DFT results

According to TASK, the complex of Cl with a Ge dangling bond (three Ge neighbors) in the vicinity of the Ge(001)/HfO2 interface (0.4 Å into the Ge from interface 1, the upper (001) face of Ge against HfO2) (remark: one site in one model; shallow levels aren't counted; a lower structure may be missing) has a stable charge state throughout the Ge band gap of 0.00 e.
According to HISS, H_i in the interfacial region of GeO2 on Ge(001) (1.9 Å into the amorphous GeO2 from interface 2, bonded to 1 O at charge +1, bonded to 1 Ge at charge -1) (remark: one site in one model; shallow levels aren't counted) has a stable charge state throughout the Ge band gap of 1 e.